rs-AlN with 6.25 cation% Mg and 2.08 cation% Mo, zero external stress, random alloy modelled by one Al$_{44}$Mg$_{3}$MoN$_{48}$ SQS | r²SCAN (remark: not checked against measurements) | a lattice parameter: 4.064 Å
ferroelectric orthorhombic (Pca2_1) Hf$_{0.5}$Zr$_{0.5}$O$_{2}$ with 3.12% uncompensated oxygen vacancies (per O site), (001) growth plane, -2% biaxial strain, disorder represented by a single quasi-random Hf$_{16}$Zr$_{16}$O$_{62}$ supercell | r2SCAN+rVV10 (remark: not checked against measurements) | a lattice parameter: 5.142 Å | lattice parameter b: 4.940 Å | cell length c: 5.116 Å
lithium and boron co-doped zinc blende ZnO, 25 at.% Li and 25 at.% B on the cation sublattice, zero external stress, random alloy modelled by one Zn$_{24}$Li$_{12}$B$_{12}$O$_{48}$ SQS | r2SCAN+rVV10 (remark: not checked against measurements) | a lattice parameter: 4.297 Å
layered hexagonal (held flat) GaN with As on 2.08% of the anion sites, stress-free, Ga48N47As cell | LDA (remark: not checked against measurements) | a lattice parameter: 3.291 Å | cell length c: 4.747 Å
beryllium and hafnium co-doped zinc blende GaN, 25 at.% Be and 25 at.% Hf on the cation sublattice, zero external stress, random alloy modelled by one Ga$_{24}$Be$_{12}$Hf$_{12}$N$_{48}$ SQS | r²SCAN (remark: not checked against measurements) | a lattice parameter: 4.496 Å
layered hexagonal AlN co-doped with 12.5 cat% Ga and 12.5 cat% Gd, held flat, zero external stress, random alloy modelled by one Al$_{36}$Ga$_{6}$Gd$_{6}$N$_{48}$ SQS | LDA (remark: not checked against measurements) | a lattice parameter: 3.375 Å | cell length c: 4.314 Å
layered hexagonal AlN co-doped with 8.33 cat% Ca and 8.33 cat% Ti, held flat, in-plane lattice fixed to that of wurtzite (0001) at -2% biaxial strain, one Al$_{40}$Ca$_{4}$Ti$_{4}$N$_{48}$ special quasirandom structure | r2SCAN+rVV10 (remark: not checked against measurements) | a lattice parameter: 3.116 Å | cell length c: 4.594 Å
polar Pca2₁ phase of Hf$_{0.5}$Zr$_{0.5}$O$_{2}$ with 12.5 cat.% Pr and compensating vacancies on 3.12% of O sites, zero external stress, random alloy modelled by one Hf$_{14}$Zr$_{14}$Pr$_{4}$O$_{62}$ SQS | r2SCAN+rVV10 (remark: not checked against measurements) | a lattice parameter: 5.290 Å | lattice parameter b: 5.103 Å | cell length c: 5.158 Å
Na-In co-doped wurtzite ZnO with 25% Na and 25% In on the cation sites, zero external stress, random alloy modelled by one Zn$_{24}$Na$_{12}$In$_{12}$O$_{48}$ SQS | LDA (remark: not checked against measurements) | a lattice parameter: 3.391 Å | cell length c: 5.116 Å
perovskite BaTiO3 with 1 Mg for Ti and 2 Nb for Ti in 8 formula units, lowest arrangement found, stress-free, space group Cm, pseudocubic axes a ≤ b ≤ c | LDA (remark: not checked against measurements) | unit cell parameter a: 3.980 Å | b: 3.980 Å | unit-cell dimension c: 3.985 Å | cell volume divided by the number of formula units: 63.13 Å^3 | avg. ∠M–X–M (X = anion linking MX₆ octahedra): 175.6 ° | largest cell-angle deviation Δθ$_{max}$ from 90°: 0.1 °
zinc and hafnium co-doped zinc blende Al$_{0.75}$Sc$_{0.25}$N, 4.17 at.% Zn and 4.17 at.% Hf on the cation sublattice, zero external stress, random alloy modelled by one Al$_{32}$Sc$_{12}$Hf$_{2}$Zn$_{2}$N$_{48}$ SQS | r²SCAN (remark: not checked against measurements) | a lattice parameter: 4.528 Å
layered hexagonal (held flat) GaN with Mg on 4.17% of the cation sites and Sn on 4.17% of the cation sites, stress-free, one quasi-random Ga44Mg2Sn2N48 cell | r2SCAN+rVV10 (remark: not checked against measurements) | a lattice parameter: 3.326 Å | cell length c: 4.699 Å
gallium and lanthanum co-doped zinc blende AlN, 8.33 at.% Ga and 8.33 at.% La on the cation sublattice, zero external stress, random alloy modelled by one Al$_{40}$Ga$_{4}$La$_{4}$N$_{48}$ SQS | r²SCAN (remark: not checked against measurements) | a lattice parameter: 4.480 Å
cation-codoped polar orthorhombic Hf$_{0.5}$Zr$_{0.5}$O$_{2}$ containing Y (3.12% of cation sites) and P (3.12% of cation sites), zero external stress, random alloy modelled by one Hf$_{15}$Zr$_{15}$YPO$_{64}$ SQS | HSE06 (remark: not checked against measurements) | a lattice parameter: 5.274 Å | lattice parameter b: 5.054 Å | cell length c: 5.093 Å
(001)-oriented BaTiO$_{3}$/BaSnO$_{3}$ perovskite superlattice, 3 and 1 cation planes in turn, stress-free, space group Amm2, pseudocubic axes a ≤ b | LDA (remark: not checked against measurements; its symmetry isn't settled) | unit cell parameter a: 4.006 Å | b: 4.006 Å | unit-cell dimension c: 3.954 Å | cell volume divided by the number of formula units: 63.47 Å^3 | avg. ∠M–X–M (X = anion linking MX₆ octahedra): 174.5 ° | largest cell-angle deviation Δθ$_{max}$ from 90°: 0.2 °
rs-GaN with 8.33 cation% Be and 8.33 cation% Zr, zero external stress, random alloy modelled by one Ga$_{40}$Be$_{4}$Zr$_{4}$N$_{48}$ SQS | r²SCAN (remark: not checked against measurements) | a lattice parameter: 4.264 Å